Calculated properties

rhombohedral CsNpGe2Br8 (R-3, #148)
functional: r²SCAN+rVV10
site moments (Np): 3.74 μB

tetragonal VRuPt2 (P4/mmm, #123)
functional: r²SCAN
site moments (V): 1.12 μB
site moments (Ru): -0.58 μB
site moments (Pt): -0.09 μB

trigonal Tl3Cu2NiF9 (P-3m1, #164)
functional: r²SCAN+U
site moments (Cu): 0.75 μB
site moments (Ni): -1.73 μB

monoclinic Cs2Pu3RuO12 (C2/m, #12)
functional: r²SCAN
site moments (Ru): 1.39 μB

tetragonal FeRh3Pt12 (P4/mmm, #123)
functional: r²SCAN
site moments (Fe): 3.55 μB

orthorhombic K2MnAuS4 (Fddd, #70)
functional: r²SCAN+rVV10
site moments (Au): -0.07 μB
site moments (Mn): 2.26 μB
site moments (S): -0.07 μB

Ac4RhO7 (C2/m)
functional: r²SCAN
site moments (Rh): 0.60 μB

trigonal YbAl2C2 (P-3m1, #164)
functional: r²SCAN
site moments (Yb): 0.18 μB